DFT results

Q: What does HSE06+D3 give for PbGeP2S6 (P21)?
A: The mean atomic volume is 22 Å3/atom.

Task: estimate the PySCF (PBE0-D3 in an embedded cluster) result for H2O bound to the (001) face of MgO strained by +0.5%.
Answer: E_binding 0.607 eV

Q: What does DFT (PBEsol) give for Pb2Sr3Tl2F12 (C2/m)?
A: The formation enthalpy is -2.9 eV atom⁻¹.

Task: estimate the DFT (r2SCAN) result for calcite CaCO3 (R-3c).
Answer: ρ 2.71 g/cm³, energy relative to competing phases -223 meV/atom and E_coh 6.08 eV atom⁻¹
As measured, it has a density of 2.7 g/cm³ (calcite) and a cohesive energy of 2850 kJ/mol (standard enthalpy of atomisation).

Q: What does r2SCAN, against HSE06's band edges give for Sr on Ac's site in Ac2O2Te (I4/mmm)?
A: The donor ionisation energy (E_C − E_D) is 2.93 eV, the acceptor ionization energy of the dopant is 0.34 eV and the deepest defect transition level, from the nearer of the VBM and CBM is 0.34 eV.

Task: estimate the DFT (r2SCAN) result for SiO2: α-quartz with 2 H added, structure 051ce7.
Answer: relative energy (starting structure = 0) -3.06 eV

Q: What does embedded-cluster CASCI(3,5) on r2SCAN orbitals give for Mo³⁺:Cs2KInBr6?
A: The ²E energy above the ground state is 1.237 eV, the ⁴T_2 absorption energy is 2.354 eV, the energy difference between the ⁴T_2 absorption and emission maxima is 0.510 eV and the emission transition energy is 1.237 eV.

Task: estimate the r2SCAN+rVV10 result for the (001) face of CdMo4B4 (P-4m2).
Answer: WF 3.5 eV

Task: estimate the r2SCAN+rVV10 result for Mg4TeSe2S (P-4m2).
Answer: formation enthalpy -1.4 eV atom⁻¹

Task: estimate the r2SCAN+rVV10 result for Be6Te4I3Br (I-42d).
Answer: formation enthalpy -0.6 eV atom⁻¹

Q: What does DFT (r2SCAN) give for BeSrF4 (Pnma)?
A: The calculated smallest valence-to-conduction band separation at the same k-point is 8.56 eV.

Q: What does HSE (33% exact exchange) defect energies in mass action give for GaAs doped to 10^19.2 cm⁻³ with zinc and grown at 850 °C with the anion chemical potential a fraction 0.48 of the way from the anion-poor to the anion-rich limit?
A: The log10 p (cm^-3) is 19.20, the log₁₀ of the solute saturation concentration in cm⁻³ is 20.00 and the dopant supersaturation is -0.374 eV.

Task: estimate the hybrid DFT (HSE06) result for PbICl (P-3m1).
Answer: calculated smallest valence-to-conduction band separation at the same k-point 3.32 eV

Task: estimate the DFT (r2SCAN) result for LaPb4CsF12 (C2/m).
Answer: ρ 6.74 g/cm³, energy relative to competing phases 20 meV/atom and E_coh 4.48 eV atom⁻¹

Q: What does DFT (r2SCAN) give for Pt2IrRe (P63/mmc)?
A: The ρ is 21.56 g/cm³, the energy relative to competing phases is 181 meV/atom, the E_coh is 6.49 eV atom⁻¹ and the N(E_F) is 1.03 per eV per atom.

Q: What does the study of a defect (r2SCAN, against HSE06's band edges, with one trapped carrier's self-interaction removed) give for Na on Cd's site in Cd3O2Cl2 (P21/c)?
A: The mid-gap defect formation energy in the most favourable chemical-potential limit is 1.59 eV.

Q: What does DFT (r2SCAN) give for NbNaO2 (P63/mmc)?
A: The formation enthalpy is -2.5 eV atom⁻¹.

Task: estimate the r2SCAN+rVV10 result for AlHF2 (C2/c).
Answer: ρ 2.76 g/cm³, energy relative to competing phases 34 meV/atom and E_coh 4.56 eV atom⁻¹

Task: estimate the r2SCAN+rVV10 result for the (100) face of SnSrCs3Cl7 (I4mm).
Answer: surface energy 0.2 J/m²

Q: What does DFT (r2SCAN) give for Be2Cu2Rh (P4/mmm)?
A: The ρ is 7.91 g/cm³, the energy relative to competing phases is 53 meV/atom, the E_coh is 4.48 eV atom⁻¹ and the N(E_F) is 0.27 per eV per atom.

Task: estimate the DFT (r2SCAN) result for TcMo4P5 (Amm2).
Answer: mean atomic volume 14 Å3/atom

Q: What does DFT (r2SCAN) give for Al2O3: α-Al2O3 with 1 Al, 1 F and 2 N added, and 3 O removed, in charge state +2, structure 1a944a?
A: The relative energy (starting structure = 0) is -2.75 eV.

Task: estimate the r2SCAN+rVV10 result for Mg2BaSb2 (Pnma).
Answer: magnetic moment 0.0 μB per atom

Q: What does DFT (r2SCAN) give for NaGe2N3 (Imm2)?
A: The formation enthalpy is -0.3 eV atom⁻¹.